Calculated properties

Q: What does GGA-PBEsol give for Ag4Sn2Se5 (space group R-3m)?
A: The density of states within about 0.4 eV of the Fermi level is 0.438 states/eV per atom, the shear modulus (Hill average) is 11.05 GPa, the Young's modulus (Hill average) is 31.21 GPa, the elastic constant C11 is 72.56 GPa, the elastic constant C12 is 51.30 GPa and the elastic constant C13 is 49.95 GPa.

Q: What does r²SCAN give for the (010) surface of HfTiMo2N4 (space group C2/m) (4.3 Å film)?
A: The density of states within about 0.2 eV of the Fermi level is 0.547 states/eV per atom.

Task: estimate the mBEEF result for Ga substituting for Si (site 2 of 4) in Ge2Si (space group Cm) (6.25% Ga).
Answer: theoretical widest gap near the Fermi level 0.601 eV and theoretical gap between filled and empty levels 0.000 eV

Task: estimate the PET-MAD-S 1.6 (machine-learned potential) result for the (110) surface of TiV2 (space group I4/mmm) (6.4 Å film).
Answer: surface energy 2.44 J/m²

Q: What does HSE06 give for MoCo2Al (space group P4/mmm) (remark: doubtful: it includes the strain energy of another functional's geometry)?
A: The formation energy is 0.01 eV per atom.

In the lab, Cu0.4Au0.6 (alloy) shows a mean surface energy of 0.91 J/m² (1123 K).
Q: What does SevenNet-0 (machine-learned potential) give for the Au3Cu2 (001) surface (space group Immm) (t_film = 22.5 Å)?
A: The surface energy is 0.84 J/m².

Q: What does GGA-PBEsol give for a neutral Ge vacancy (5-fold site) in La3Pt4Ge4 (space group Immm) (33-atom cell, from the pure elements)?
A: The formation energy is 2.45 eV.

Task: estimate the LDA (VWN) result for Ti4AgC3 (space group P63/mmc).
Answer: density of states within about 0.4 eV of the Fermi level 0.482 states/eV per atom

Task: estimate the DD-RSH-CAM result for Rb2NiF4 (space group I4/mmm) (remark: doubtful).
Answer: theoretical widest gap near the Fermi level 10.43 eV

Task: estimate the PBEsol+D3 result for a substitutional Cl impurity at the F site in scheelite-type LiBiF4 (1 of 16 replaced).
Answer: theoretical widest gap near the Fermi level 4.523 eV and theoretical gap between filled and empty levels 4.523 eV

Q: What does r²SCAN give for the MgHf2Ni4Al (10-10) surface (space group P-3m1) (t_film = 3.6 Å)?
A: The work function is 3.76 eV.

Q: What does r²SCAN give for a neutral Ti vacancy in TiMo5Ir2 (space group P-4m2) (32-atom cell, from the pure elements)?
A: The formation energy is 3.46 eV.

Q: What does GGA-PBEsol give for a (11-20) film of Sr2AsI (about 9 Å thick (on the ordered crystal's own axes), with Sb for the outermost As)?
A: The theoretical band gap is 1.05 eV.

Q: What does r²SCAN+rVV10 give for a substitutional Sr impurity at the Y site in YScAl2N4 (space group R3m) (1 of 4 replaced)?
A: The substitution energy is 4.10 eV.

Q: What does HISS give for a (101)-oriented film of Ta3B2 (around 9 angstroms thick, outermost tantalum swapped out for vanadium)?
A: The work function is 4.01 eV.

Q: What does OFR2 give for neutral Al on the Cu site (13-fold site) in IrAgCu2Al4 (space group P3m1) (32-site supercell)?
A: The density of states within about 0.4 eV of the Fermi level is 0.241 states/eV per atom.

Task: estimate the GGA-PBEsol result for a substitutional Mg impurity at the Si site in zircon-type ZrSiO4 (1 of 6 replaced).
Answer: substitution energy 7.43 eV

Q: What does r²SCAN give for Mg substituting for Ag (next to 6 Al and 3 Y) in YAgAl (space group P31m) (1 in 9)?
A: The substitution energy is 0.83 eV.

Q: What does PET-OMat-S (machine-learned potential) give for Zr6CuGe2 (space group P-62m)?
A: The formation energy is -0.50 eV per atom.

Task: estimate the GGA-PBEsol result for HfTiMo2W2O18 (space group I4mm) (remark: doubtful: the cell and its end members may not have kept one structure).
Answer: energy of mixing from TiMoWO9 and HfMoWO9 in the P4mm structure -3.994 meV/atom

Task: estimate the HSE06 result for the TlCdSbBr6 (11-20) surface (space group P312) (t_film = 10.7 Å).
Answer: surface energy 0.08 J/m²

Task: estimate the PET-MAD-S 1.6 (machine-learned potential) result for InGa4AlP4Sb2 (space group Cm).
Answer: formation energy -0.34 eV per atom

Q: What does HSE06 give for K3BiAs6Se12 (space group P-3)?
A: The theoretical widest gap near the Fermi level is 2.152 eV and the theoretical gap between filled and empty levels is 2.152 eV.

Q: What does LDA give for a neutral Te vacancy defect (3-fold site) in LaZrTe3 (space group C2/m) (relative to the pure elements, supercell of 30 atoms) (remark: doubtful: it includes the strain energy of another functional's geometry)?
A: The formation energy is 3.83 eV.

Task: estimate the HSE06 result for a substitutional S impurity at the P site (site 2 of 4) in InGa3P3As (space group Cm) (1 of 12 replaced) (remark: doubtful: it includes the strain energy of another functional's geometry).
Answer: substitution energy 0.87 eV

Task: estimate the GGA-PBEsol result for Pt6CuNi3Al6 (space group I4mm).
Answer: formation energy -0.54 eV per atom

Task: estimate the vdW-DF3-opt1 result for a neutral Cd vacancy defect (site 3 of 4) in Cd4Hg3Te7 (space group Imm2) (relative to the pure elements, supercell of 28 atoms) (remark: doubtful: it includes the strain energy of another functional's geometry).
Answer: formation energy 2.20 eV

Task: estimate the vdW-DF2 result for the Ru4CuAl5 (110) surface (space group P4/m) (t_film = 9.3 Å).
Answer: work function 4.62 eV

Task: estimate the r²SCAN result for B2 RhAl (space group Pm-3m).
Answer: volume 13.2 Å³ per atom

Task: estimate the GGA-PBEsol result for Ca2CdO3 (space group Immm).
Answer: theoretical band gap 2.14 eV

Task: estimate the PET-MAD-S 1.6 (machine-learned potential) result for Pd2SeS (space group P42).
Answer: volume 18.6 Å³ per atom

Task: estimate the r²SCAN+D3(BJ) result for a neutral Si self-interstitial in Sn4Ge9Si3 (space group P1) (relative to the pure elements, supercell of 32 atoms) (remark: doubtful: it includes the strain energy of another functional's geometry).
Answer: formation energy 2.49 eV